{"formula": "Ta-Os-Ru compound Ta4Os3Ru", "sg": "C2, no. 5", "xc": "PET-MAD-S 1.6 (machine-learned potential)", "atomic volume [Å^3/atom]": 16}
{"formula": "niobium molybdenum sulfide NbMoS4", "sg": "Pmmn, no. 59", "case": "two-dimensional (2D) nanosheet, 1 layer", "xc": "r²SCAN+D3(BJ)", "cleavage energy Ecl [J/m2]": 0.5}
{"formula": "ruthenium palladium nickel germanide RuPd2NiGe2", "sg": "P42/nmc, no. 137", "case": "(100) slab, 7.3 Å film", "xc": "DFT (PBEsol)", "work function Φ [eV]": 4.7}
{"formula": "SrS2O", "sg": "Aea2, no. 41", "xc": "DFT (r2SCAN)", "atomic volume [Å^3/atom]": 23}
{"formula": "RuSeTe (001) surface", "sg": "P213, no. 198", "case": "12.3 Å film", "xc": "DFT (r2SCAN)", "E_surf [J/m2]": 1.0}
{"formula": "Mg-Pd-Bi compound Mg4PdBi", "sg": "C2/c, no. 15", "case": "neutral missing Bi atom, 24-atom cell", "xc": "DFT (PBEsol)", "D(E) averaged from about 0.4 eV below to about 0.4 eV above EF [states/eV per atom]": 0.376}
{"formula": "Y6In2N", "sg": "Fm-3m", "xc": "DFT (r2SCAN)", "atomic volume [Å^3/atom]": 25}
{"formula": "Ru6IrAg", "sg": "P4/mmm", "case": "neutral Ru-on-Ag antisite, 32-atom cell", "xc": "hybrid DFT (HSE06)", "D(E) averaged from about 0.4 eV below to about 0.4 eV above EF [states/eV per atom]": 0.841}
{"formula": "V2CoOs", "sg": "P4/mmm", "xc": "hybrid DFT (HSE06)", "computed electronic band gap [eV]": 0.0}
{"formula": "Ag2Ba2SeTeF2", "sg": "P4mm, no. 99", "xc": "SevenNet-l3i5 (machine-learned potential)", "atomic volume [Å^3/atom]": 25}
{"formula": "strontium manganese fluoride SrMn2F6", "sg": "P-31m, no. 162", "case": "(10-11) slab, 7.0 Å film", "xc": "hybrid DFT (HSE06)", "CBM depth below vacuum [eV]": 1.9}
{"formula": "La-Sc-Ga compound LaSc2Ga4", "sg": "Immm, no. 71", "case": "(100) slab, 8.1 Å film", "xc": "DFT (PBEsol)", "E_surf [J/m2]": 1.4}
{"formula": "Hf-Fe compound Hf4Fe", "sg": "I4/m, no. 87", "xc": "DFT (r2SCAN)", "ΔEf [eV per atom]": 0.0}
{"formula": "titanium aluminum carbide Ti6Al2C", "sg": "Fm-3m, no. 225", "case": "(111) slab, 14.1 Å film", "xc": "DFT (LDA)", "net magnetization [μB per atom]": 0.0}
{"formula": "Fe-Co-Ni-Al compound FeCoNiAl", "sg": "F-43m, no. 216", "case": "neutral antisite Co on the Al sublattice, 32-atom cell", "xc": "DFT (r2SCAN)", "average outward displacement of the defect's nearest neighbors [Å]": 0.022, "largest atomic shift in the host crystal [Å]": 0.068}
{"formula": "YNi2B2C", "sg": "I4/mmm", "case": "(100) surface, 3.5 Å film", "xc": "DFT (LDA)", "D(E) averaged from about 0.2 eV below to about 0.2 eV above EF [states/eV per atom]": 0.563}
{"formula": "diiron silicide (Fe2Si)", "sg": "P-3m1, no. 164", "case": "Sb substituting for Si, 25% Sb", "xc": "SCAN+rVV10", "D(E) averaged from about 0.4 eV below to about 0.4 eV above EF [states/eV per atom]": 0.607, "spin polarization near the Fermi level [%]": -37.98, "net spin magnetization integrated over the cell [Bohr magnetons]": 16.73, "largest on-site spin moment [Bohr magnetons]": 2.760}
{"formula": "Ti-Cr-Ga compound Ti4CrGa3", "sg": "I4/mmm, no. 139", "case": "Ta substituting for Ti, 1 in 16", "xc": "WC", "D(E) averaged from about 0.4 eV below to about 0.4 eV above EF [states/eV per atom]": 0.717}
{"formula": "Mg-Pt-Ag compound MgPt5Ag2", "sg": "C2/m, no. 12", "case": "neutral O in an interstitial position, 32-atom cell", "xc": "DFT (r2SCAN)", "largest atomic shift in the host crystal [Å]": 0.224}
{"formula": "Au-Cu-Sn compound Au2CuSn3", "sg": "Cmcm, no. 63", "case": "Pt substituting for Au, 12.5% Pt", "xc": "DFT (LDA)", "D(E) averaged from about 0.4 eV below to about 0.4 eV above EF [states/eV per atom]": 0.367}
{"formula": "ordered Zr0.5Ti0.5I2", "case": "neutral missing Zr atom in a sheet, 36-atom cell", "xc": "DFT (PBEsol)", "CBM depth below vacuum [eV]": 4.0}
{"formula": "Mo-Pt compound MoPt2", "sg": "Immm, no. 71", "case": "(110) slab, 9.0 Å film", "xc": "r²SCAN+SOC", "D(E) averaged from about 0.2 eV below to about 0.2 eV above EF [states/eV per atom]": 0.656}
{"formula": "platinum palladium sulfide Pt4PdS8", "sg": "R-3m, no. 166", "case": "neutral missing Pt atom (site 2 of 2), 26-atom cell", "xc": "DFT (r2SCAN)", "average outward displacement of the defect's nearest neighbors [Å]": 0.165, "largest atomic shift in the host crystal [Å]": 1.917}
{"formula": "zirconium tin oxide Zr3SnO8", "sg": "I-42m, no. 121", "xc": "rigid-ion Morse (force field)", "atomic volume [Å^3/atom]": 11}